Calculated properties

Q: What does r2SCAN+D4 give for Li2SiO3 in Cmc21?
A: The calculated band gap is 6.12 eV.

Q: What does r2SCAN+rVV10 give for elpasolite CLYB?
A: The ρ_calc is 4.24 g/cm^3, the energy relative to competing phases is -16 meV per atom and the cohesive energy of the solid is 3.74 eV per atom.
In the lab, Cs2LiYBr6 (Fm-3m) shows a density of 4.1 g/cm³ (Ce-doped).